Calculated properties

gaseous CoCp(CO)(CNMe), name: carbonyl(cyclopentadienyl)(methyl isocyanide)cobalt / G0W0@ωB97X-D3(BJ)//ωB97X-D3(BJ) (remark: not checked against measurements) / electron binding energy of occupied level 1, numbered downward from the highest with degenerate levels taken together: 6.4 eV / electron binding energy of occupied level 2, numbered downward from the highest with degenerate levels taken together: 6.7 eV / electron binding energy of occupied level 3, numbered downward from the highest with degenerate levels taken together: 7.3 eV / electron binding energy of occupied level 4, numbered downward from the highest with degenerate levels taken together: 8.4 eV / electron binding energy of occupied level 5, numbered downward from the highest with degenerate levels taken together: 9.0 eV / electron binding energy of occupied level 6, numbered downward from the highest with degenerate levels taken together: 9.0 eV
wurtzite AlN (P63mc), Y on Al's site next to Zn on Al's site, charge 0, spin 1/2, about Cs symmetry, nucleus: Al with 4 N at 1.85 to 1.91 Å, 3.38 Å from the atom with the most spin, mean of 2 alike / PBEsol on HSE06 geometries (remark: the sign means little, as η is near 1) / ²⁷Al nuclear quadrupole coupling constant (NQCC): 3.07 MHz